Calculated properties

- NaNi3O5 [P21/m]: r2SCAN formation energy -1.2 eV/atom
- scandium cobalt germanide Sc4CoGe8 [Pmm2]: PBEsol formation energy -0.6 eV/atom
- Ag2Al2TeS3 [C2]: r2SCAN+rVV10 formation energy -0.7 eV/atom
- AgInGeSe4 [I-4]: r2SCAN+rVV10 formation energy -0.4 eV/atom
- strontium palladium oxide Sr4PdO6 [R-3c]: r2SCAN formation energy -2.5 eV/atom
- langasite-type La3Ga5ZrO14: r2SCAN+rVV10 formation energy -2.9 eV/atom
- Mg-Ga compound Mg7Ga [P-6m2]: r2SCAN formation energy 0.0 eV/atom
- La-Eu-Mg compound LaEuMg4 [F-43m]: r2SCAN+rVV10 formation energy -0.1 eV/atom
- K2Ag4In3 [C2/m]: r2SCAN formation energy 0.0 eV/atom
- lead bismuth telluride Pb2Bi2Te5 [P-3m1]: vdW-DF3-opt2 formation energy -0.3 eV/atom; vs lab value: formation enthalpy = -225 kJ/mol
- MgHgS2 [I-42d]: r2SCAN formation energy -0.9 eV/atom
- ZnBeSi2N4 [I-4]: HSE06 formation energy -1.0 eV/atom
- Ca-Rh-Sn compound Ca3Rh4Sn4 [I-43m]: r2SCAN formation energy -0.7 eV/atom
- ErB2C2 [P4/mbm]: r2SCAN formation energy -0.5 eV/atom
- Cu2BeGeSe4 [I-42m]: r2SCAN formation energy -0.4 eV/atom
- scandium tungsten silicide ScWSi [Pnma]: r2SCAN+rVV10 formation energy -0.6 eV/atom
- Pd5Ga3 [Pbam]: r2SCAN formation energy -0.6 eV/atom
- Al2CTe [Pna21]: r2SCAN formation energy -0.3 eV/atom
- In7GaSb8 [P-4m2]: HSE06+D3 formation energy -0.1 eV/atom
- barium fluoride Ba2F5 [Ibam]: r2SCAN+rVV10 formation energy -3.6 eV/atom
- palladium germanide PdGe64 [R-3m]: r2SCAN formation energy 0.0 eV/atom
- In3AsTe3 [Cm]: r2SCAN+rVV10 formation energy -0.4 eV/atom
- BaPtGe3 [I4mm]: r2SCAN formation energy -0.7 eV/atom
- Ga3Te2S2 [C2/m]: r2SCAN+rVV10 formation energy -0.4 eV/atom
- indium gallium nitride InGa2N3 [Cmc21]: r2SCANh formation energy -0.5 eV/atom
- MgScAlO4 [P2/m]: HSE06 formation energy -3.3 eV/atom
- Zn2SiS4 [I-42m]: r2SCAN formation energy -0.9 eV/atom
- zircon-type LuCrO4: r2SCAN+U formation energy -2.8 eV/atom
- BaTi(AsO4)2 [C2/m]: r2SCAN+rVV10 formation energy -2.3 eV/atom
- Sc2GeS [R-3m]: r2SCAN formation energy -1.5 eV/atom
- LuSeBr [Pmmn]: optB86b-vdW formation energy -1.8 eV/atom
- lead iridium oxide Pb6IrO12 [R-3]: r2SCAN formation energy -1.0 eV/atom